{"compound": "Ca0.492Mg0.508O", "space_group": "Fm-3m", "system": "randomly mixed alloy", "method": "r2SCAN meta-GGA", "ΔH_mix [meV per atom]": 108.0, "regular solution parameter Ω [eV per shared site]": 0.864, "density ρ [g/cm3]": 3.44, "relative excess volume V^E/V_Vegard [%]": 2.1}
{"compound": "Al0.969B0.031As", "space_group": "F-43m", "system": "randomly mixed alloy", "method": "r2SCAN meta-GGA", "ΔH_mix [meV per atom]": 16.9, "regular solution parameter Ω [eV per shared site]": 1.136, "density ρ [g/cm3]": 3.73, "relative excess volume V^E/V_Vegard [%]": 0.0}
{"compound": "Lu0.75Gd1.25O3", "space_group": "Ia-3", "system": "randomly mixed alloy", "method": "r2SCAN meta-GGA", "ΔH_mix [meV per atom]": 9.2, "regular solution parameter Ω [eV per shared site]": 0.098, "density ρ [g/cm3]": 8.30, "relative excess volume V^E/V_Vegard [%]": 0.0}
{"compound": "Pb0.933Cd0.067S", "space_group": "Fm-3m", "system": "randomly mixed alloy", "method": "r2SCAN+rVV10", "ΔH_mix [meV per atom]": 6.8, "regular solution parameter Ω [eV per shared site]": 0.218, "density ρ [g/cm3]": 7.49, "relative excess volume V^E/V_Vegard [%]": 0.2}